crystal, space group, system, theory, remark, avg. NN distance r_NN [Å], extent of the slab's atomic coordinates along the surface normal [Å], shortest nearest-neighbor distance [Å]
TlTaF6, R-3m, "(11-20) surface, 3.9 Å film", PBEsol, -, 2.016, 2.643, 1.904
silver copper aluminum sulfide (AgCuAl₂S₄), I4̄2m, "(100) facet, 5.3 Å thick", r²SCAN, -, 2.186, 5.801, 2.078
scandium hafnium nitride (Sc₄HfN₄), R3̄m, "(101̄1) facet, 8.2 Å thick", PBEsol, -, 2.107, 7.354, 2.019
Ta2WMo8, C2/m, "(100) surface, 15.5 Å film", r²SCAN, -, 2.688, 14.55, 2.646
Ag₆Cu intermetallic, R3̄, "(101̄1) facet, 14.2 Å thick", r²SCAN, -, 2.767, 13.34, 2.690
BaCu, R-3m, "(11-20) surface, 6.6 Å film", r²SCAN, -, 2.821, 4.468, 2.421
HgGeSe, P3m1, "(11-20) surface, 7.9 Å film", PBEsol, -, 2.623, 6.455, 2.508
indium aluminum arsenide (In₂AlAs₃), C2, "(100) facet, 6.3 Å thick", HSE06, -, 2.508, 4.767, 2.442
lithium iron lead oxide (LiFePb₂O₆), C2/c, "(010) facet, 7.9 Å thick", r²SCAN, not the ground state, 1.908, 6.139, 1.756
Cu3ZnAl2, Imma, "(001) surface, 6.3 Å film", r²SCAN, -, 2.532, 4.375, 2.518
Cu2Ru3O8, C2/m, "(100) surface, 9.4 Å film", r²SCAN, -, 1.918, 7.856, 1.826
BaSrAu₄ intermetallic, P6/mmm, "(112̄0) facet, 4.8 Å thick", r²SCAN, -, 3.001, 2.781, 2.882